compound & symmetry & system & method & result \\
\hline
Ba₃ZrF₁₀ & Cmcm, no. 63 & - & hybrid DFT (HSE06) & clamped-ion dielectric permittivity ε(∞) 2.37; refraction index 1.54; birefringence 0.026; normal-incidence reflectance below the band gap 0.045; electronic dipole polarizability 16.7 Å³ per formula unit \\
AgCuHgSnSe4 & I-4 & - & r2SCAN+rVV10 & first-neighbor distance r(Cu–Se) 2.41 angstrom; first-neighbor distance r(Sn–Se) 2.58 angstrom; first-neighbor distance r(Ag–Se) 2.62 angstrom; first-neighbor distance r(Hg–Se) 2.67 angstrom \\
YFeO4 & I41/amd & at 600 K & r2SCAN+U & lattice thermal conductivity along the a axis 3.3 W m-1 K-1; κ_L along b 3.3 W m-1 K-1; phonon thermal conductivity parallel to c 5.1 W m-1 K-1 \\
Ni₂HfSb & P6₃/mmc, no. 194 & - & PBEsol with spin–orbit coupling & a-axis resistivity at 300 K 36 μΩ·cm; ρ_c(300 K) 130 μΩ·cm \\